Calculated properties

wurtzite GaN in P63mc, Ga-site Rh / DD-RSH-CAM / ZPL (e⁻ capture at q = +1) 2.00 eV / reorganisation energy λ for electron capture by a centre of charge +1 0.68 eV / average phonon energy for electron capture in charge state +1 79 meV / lower-bound Huang-Rhys factor for capture of an electron by the defect with charge +1 8.6 / classical electron capture barrier for charge state +1 0.64 eV / emission maximum assuming radiative electron capture by a center of charge +1 1.32 eV
SiC in P63mc, C PKA, 4H polytype, on one of the polytype's inequivalent sites, bonded to 4 Si, 192-atom cell at 0 K, kicked about 3° off [11-20], 36° from pointing at a bonded neighbour, on a line that passes 0.2 Å from the C atom 3.1 Å ahead / r²SCAN molecular dynamics (remark: not checked against measurements; from the kinematics of one head-on collision with a free atom) / minimum incident H ion energy to transfer the threshold displacement energy (any surviving defect) 68.9 eV / minimum incident He ion energy to transfer the threshold displacement energy (any surviving defect) 26.3 eV / minimum incident B ion energy to transfer the threshold displacement energy (any surviving defect) 19.8 eV / minimum incident F ion energy to transfer the threshold displacement energy (any surviving defect) 20.8 eV / minimum incident Ar ion energy to transfer the threshold displacement energy (any surviving defect) 27.7 eV / minimum incident As ion energy to transfer the threshold displacement energy (any surviving defect) 41.4 eV
β-Si3N4, Ti interstitial, charge +1, spin 3/2, about S6 symmetry, nucleus: Si with 4 N at 1.73 to 1.74 Å, 5.75 Å from the atom with the most spin, mean of 6 alike / HSE06 (remark: the isotropic part lacks core polarization) / smallest-magnitude principal value of the ²⁹Si hyperfine tensor -0.23 MHz / ²⁹Si hyperfine parameter A2 (principal values ordered by magnitude) -0.26 MHz / largest-magnitude principal value of the ²⁹Si hyperfine tensor -0.54 MHz
Ru(0001) with no preadsorbed species, band of the N-N stretch of NH2 bonded to N and Ru (mixed with the skeletal bend at Ru bonded to N and 9 Ru; one mode per cell) at the reacting site after the step N2H4 → NHNH2* + H* (N2H4 dissociates at a bond to H), 1.0 nm² per periodic cell / rev-vdW-DF2 (remark: the product may have lower forms) / ⟨d⟩ of the stretching bonds 1.453 Å
amorphous In-Ga-Zn oxide (In:Ga:Zn = 5:1:6), O atom (bonded to 2 In and 1 Zn; to 3 In and 1 Zn without the defect; 2.76 Å from the defect) at an O vacancy holding one H (charge -1; as H on metal; the missing O was bonded to 1 In, 1 Ga and 1 Zn; nearest metals In at 1.7 Å, In at 2.0 Å, In at 2.3 Å, Zn at 2.3 Å and Zn at 3.7 Å) / r2SCAN (remark: not checked against measurements; a learned potential made the glass; the structure isn't a minimum in HSE06; metals trap two of the electrons, and in HSE06 such forms are almost never as stable as charge +1; without the cell's charged background, about 0.2 eV higher per unit of positive charge; with the core hole its sign may differ) / initial-state O 1s core-level shift (CLS) from the mean O binding energy in the defect-free film -0.50 eV / initial-state ΔBE(O 1s) vs. the same atom without the defect -0.03 eV
bare (111)-oriented rhodium surface, B atom (in BCl2; bonded to 2 Cl, and to 2 Rh of the surface) of reacted BCl3 (split into BCl2 (on Rh) and Cl (on Rh)), adsorbate coverage of 1.01 per nm² / PBEsol ΔSCF on r²SCAN+rVV10 geometries (remark: not checked against measurements; other products may be lower) / B 1s CLS relative to B coordinated to 3 Cl in an isolated BCl3 molecule, with the pre-adsorption surface work function added -4.48 eV
gaseous Si(NHtBu)⁺, singlet, cation of: (tert-butylamido)silicon / ωB97X-D3(BJ) / r(Si-N) 1.647 Å
Si-O scission by HOAc (aqueous, SiO2 modeled as the cluster Si(OH)2F-OSiH3), associative pathway, 3 additional explicit waters, etchant concentration 1 mol/L / PBE0-D3(BJ)/SMD//B3LYP-D4 (remark: this method missed its lab check) / Δ‡G at 25 °C (greatest increase from the reactants or any preceding local minimum) 79.8 kJ mol⁻¹ / per-bond log10 TST rate (rate in s⁻¹) for 1 M etchant at T = 25 °C -1.2